Calculated properties

r²SCAN gives K5TcO4F2 (Amm2) an electron m* (∥ b) of 1.0 m₀, an electron effective mass along the a axis of 1.1 m₀ and a c-axis electron effective mass of 1.6 m₀.

r²SCAN gives YbBPO5 (P3221) a r2SCAN gap without SOC of 0.79 eV.

HSE predicts that MgAu2HF11 (P21/c) has a theoretical energy gap of 4.1 eV.

r²SCAN gives RaLaZnRuO6 (Cm) a total magnetic moment per atom of 0.0 Bohr magnetons per atom.

r²SCAN predicts that YPd6Sb4 (P-6m2) has a shortest Pd–Sb distance of 2.60 Å and a shortest Y–Sb distance of 3.25 Å.

r²SCAN+rVV10 gives the 121Sb Mössbauer resonance in KCa2Cd2Sb3 (Pnma) a ⟨δ⟩ relative to InSb of 1.01 mm/s.

r²SCAN predicts that RhAuZn (P63/mmc) has an elastic stiffness C11 of 231 GPa, an elastic stiffness C12 of 175 GPa, an elastic stiffness C13 of 112 GPa, an elastic stiffness C33 of 302 GPa and an elastic stiffness C44 of 29.2 GPa.

r²SCAN predicts that Ti5CoZn4 (P4/mmm) has an absorption cross section per particle volume (C_abs/V) for a small sphere immersed in water, 400 to 700 nm of 14 μm²/μm³ and an absorption cross section per particle volume (C_abs/V) for a small sphere immersed in water, 700 to 1350 nm of 4.8 μm²/μm³.

r²SCAN gives SrCa2AsN (P4/mmm) an ab-plane hole mass of 0.64 m₀ and an effective hole mass along the crystallographic c axis of 0.17 m₀.

r²SCAN+U predicts that MnV5(PO4)6 (P1) has a per-atom electron population of the occupied Mn(3d) states of 5.1, an occupied Mn 3d band centre relative to the VBM of -1.97 eV, a per-atom electron population of the occupied V(3d) states of 3.0, an occupied V 3d band centre relative to the VBM of -2.92 eV, a per-atom electron population of the occupied P(3p) states of 1.0 and an occupied P 3p band centre relative to the VBM of -6.85 eV.

HSE gives Ba3ZnU2O9 (P-3m1) a theoretical E_g (direct) of 3.82 eV.

r²SCAN predicts that HgZrTeO6 (P-31c) has an electron effective mass m* of 0.37 m₀.

r²SCAN gives KNiAu3(CN)6 (P312) an elastic stiffness C11 of 36.6 GPa, an elastic stiffness C12 of 20.6 GPa, an elastic stiffness C13 of 56.2 GPa, an elastic stiffness C33 of 157 GPa, an elastic stiffness C44 of 29.8 GPa and an elastic stiffness C15 of 11.7 GPa.

r²SCAN predicts that La2NiPdSb2 (P-6m2) has a DOS at the Fermi level of 0.26 per eV per atom.

r²SCAN predicts that CrSi2-type VGe2 has a plasma frequency ω_p of 2.78 eV, a root-mean-square Fermi velocity of 3.45 ×10⁵ m/s, a product of resistivity and mean free path of 26.1 ×10⁻¹⁶ Ω m², a minimum plasma frequency of 2.64 eV, a maximum Drude plasma frequency of 3.03 eV and a figure of merit ρλ along the optimal transport axis of 23.9 ×10⁻¹⁶ Ω m².

r²SCAN+U predicts that AgZn2PuO6 (P1) has a V_zz at the Ag nucleus of 3.21 ×10²¹ V/m² and a (V_xx − V_yy)/V_zz at the Ag site of 0.57.

r²SCAN+rVV10 predicts that Cs4CeY3Se8 (R-3m) has a hull distance of 4 meV per atom, a cohesive energy E_c of 4.67 eV/atom and a theoretical density of 4.98 g/cm³.

r²SCAN+rVV10 gives MnH2Te2 (C2/m) a formation energy of -0.2 eV/atom.

r²SCAN predicts that Hf2MoGa (P4/mmm) has an ε_2 at 3 eV excluding the intraband (Drude) term of 26 and an ε_2 at 5 eV excluding the intraband (Drude) term of 7.8.

r²SCAN predicts that TaNb2Se4 (C2/m) has a shortest Nb–Se distance of 2.57 Å and a shortest Ta–Se distance of 2.59 Å.

r²SCAN predicts that BaCoAuP (P4/nmm) has a Co spin moment magnitude (with SOC) of 0.68 Bohr magnetons and a total spin magnetic moment with spin-orbit coupling of 0.72 μB per formula unit.

r²SCAN gives YMg2Co (Cmcm) an orbital-resolved DOS at E_F for Y 4d (eV⁻¹ per Y atom) of 0.64 and an orbital-resolved DOS at E_F for Co 3d (eV⁻¹ per Co atom) of 0.37.

r²SCAN+U predicts that Cr3(PO4)2 (P21/c) has an electron effective mass perpendicular to the ab plane of 5.2 m₀ and an electron m* (∥ b) of 47 m₀.

r²SCAN gives Y2FeCo (Amm2) a total magnetic moment per atom of 0.0 Bohr magnetons per atom.

r²SCAN gives ZrTaGa2 (Pnma) an average imaginary part of the interband relative permittivity (800–2500 nm) of 33.

r²SCAN gives ScMn5Al7 (Imm2) a shear modulus of elasticity of 71.6 GPa, a Young's modulus (Y) of 169 GPa, a Poisson's ratio of 0.18, a theoretical density of 4.30 g/cm³, a modulus of hydrostatic compression of 88.5 GPa and a universal anisotropy of 0.21.

r²SCAN predicts that ThB12 (Fm-3m) has a V_zz at the Th nucleus of 0.00 ×10²¹ V/m², a V_zz at the B nucleus of 0.76 ×10²¹ V/m², a (V_xx − V_yy)/V_zz at the B site of 1, a magnitude of the B quadrupole coupling constant of 0.744 MHz and a highest B NQR frequency of 0.429 MHz.

r²SCAN gives SrAuGa2Ge (Imm2) (remark: metallic, and in good metals electrons carry most of the heat) a K/μ of 3.41, a longitudinal wave velocity of 3.51 km s⁻¹, a S-wave velocity V_S of 1.61 km s⁻¹, an average elastic wave velocity v_m of 1.81 km s⁻¹, a Debye temp. of 194 K and a minimum lattice contribution to the thermal conductivity of 0.49 W m⁻¹ K⁻¹.

r²SCAN predicts that Ta3CP (Cmcm) has a bandwidth of hyperbolic dispersion of 0.00 eV and an average imaginary part of the interband relative permittivity (800–2500 nm) of 46.

r²SCAN gives NaLi2GaSb2 (Pmc21) a formation energy of -0.5 eV/atom.

r²SCAN+rVV10 predicts that C5H9GdN2O8 (C2221) has a per-atom electron population of the occupied N(2p) states of 4.1, an occupied N 2p band centre relative to the VBM of -5.23 eV, a per-atom electron population of the occupied H(1s) states of 0.7, an occupied H 1s band centre relative to the VBM of -5.90 eV, a per-atom electron population of the occupied Gd(5d) states of 1.2 and an occupied Gd 5d band centre relative to the VBM of -3.81 eV.

r²SCAN+rVV10 gives Y6PtTe2 (P-62m) a total magnetic moment per atom of 0.2 Bohr magnetons per atom.